DFT results

At the r2SCAN+rVV10 level, Sr2MnTe3 in Pnma shows a hole mass (along c) of 1.0 m_e, a hole mass (along a) of 1.8 m_e and a hole mass (along b) of 2.8 m_e.
According to r2SCAN+U, CoMn2TiO6 in R3 has a hole mass (in the ab plane) of 1.6 m_e and a hole mass (along c) of 1.4 m_e.
At the DFT-r2SCAN level, orthorhombic MnTl<sub>2</sub>As<sub>2</sub>S<sub>5</sub> in Cmce shows a hole mass (along c) of 1.0 m_e, a hole mass (along b) of 1.7 m_e and a hole mass (along a) of 16 m_e.
At the DFT-r2SCAN level, Rb4P2S6·6H2O in P21/c shows a hole mass (along c) of 16 m_e, a hole mass (along b) of 19 m_e and a hole mass (normal to the bc plane) of 38 m_e.
According to r2SCAN+rVV10, monoclinic C<sub>7</sub>H<sub>10</sub>N<sub>2</sub>O<sub>6</sub> in C2/c has a hole mass (along a) of 3.5 m_e, a hole mass (along b) of 7.0 m_e and a hole mass (normal to the ab plane) of 9.5 m_e.
According to r2SCAN+rVV10, Cs4Y3NpS8 in R-3m has a hole mass (in the ab plane) of 1.5 m_e and a hole mass (along c) of 29 m_e.
According to DFT-r2SCAN, orthorhombic PuAc<sub>2</sub>H<sub>8</sub> in Immm has a hole mass (along a) of 5.1 m_e, a hole mass (along c) of 6.0 m_e and a hole mass (along b) of 17 m_e.
According to DFT-r2SCAN, trigonal RbAsP<sub>2</sub>O<sub>8</sub> in P-3 has a hole mass (in the ab plane) of 4.4 m_e and a hole mass (along c) of 2.4 m_e.
At the DFT-r2SCAN level, orthorhombic BiRhSe<sub>3</sub>O<sub>9</sub> in P2<sub>1</sub>2<sub>1</sub>2<sub>1</sub> shows a hole mass (along b) of 11 m_e, a hole mass (along c) of 21 m_e and a hole mass (along a) of 26 m_e.
At the r2SCAN+rVV10 level, MgNpBr6 in C2/m shows a hole mass (at 10° from [101]) of 7.7 m_e, a hole mass (along b) of 10 m_e and a hole mass (at 10° from [10−1]) of 29 m_e.
At the r2SCAN+rVV10 level, triclinic C<sub>9</sub>H<sub>15</sub>NO<sub>4</sub> in P-1 shows a hole mass (at 6° from a) of 6.2 m_e and a hole mass (at 13° from the normal to the ab plane) of 32 m_e.
According to DFT-r2SCAN, Y12SnSi4S28 in P1 has a hole mass (along a) of 1.9 m_e, a hole mass (at 26° from the normal to the ab plane) of 28 m_e and a hole mass (at 8° from the normal to the ac plane) of 39 m_e.